Task: estimate the optB88-vdW//rev-vdW-DF2 result for NH3 adsorbed on Rh(111) precovered with 6.0 N per nm² (1.01 nm² cell) (remark: the same calculation in rev-vdW-DF2 missed its lab check on clean surfaces; the layer has a lower arrangement that the search missed).
Answer: E_ads (negative if bound) -1.40 eV and ΔE_ads relative to the clean surface (positive = weaker adsorption) -0.27 eV

Q: What does RPBE//rev-vdW-DF2 give for AlCl on Mo(111) (remark: the same calculation in rev-vdW-DF2 missed its lab check; some starts fell apart, so it may be short-lived)?
A: The E_ads (negative if bound) is -3.05 eV and the E_form (ref. Al(s), HCl(g), H₂(g)) is -2.71 eV.